B2GP-PLYP-D3(BJ)//ωB97X-D3(BJ) predicts that the gas-phase dissociation RhCp(CO)(PF3) → Rh(CO)(PF3) + Cp (remark: not checked against measurements) has a bond dissociation energy at 0 K of 4.18 eV.
PBE0-D3(BJ)//ωB97X-D3(BJ) gives the gas-phase dissociation Al(EtCp) → Al + EtCp (remark: not checked against measurements) a bond dissociation energy at 0 K of 3.88 eV.
PBE0-D3(BJ)//ωB97X-D3(BJ) predicts that the gas-phase dissociation GaMeCl2 → GaMeCl + Cl (remark: not checked against measurements) has a bond dissociation energy at 0 K of 4.32 eV.
r²SCAN-D4//ωB97X-D3(BJ) gives the gas-phase dissociation SeH(iPr) → SeH + iPr (remark: not checked against measurements) a bond dissociation energy at 0 K of 2.36 eV.